Computed values

ZnInNO (010) surface [Pmc21, #26], 17.4 Å thick layer
functional: DFT-r2SCAN
valence band maximum below the vacuum level: 5.57 eV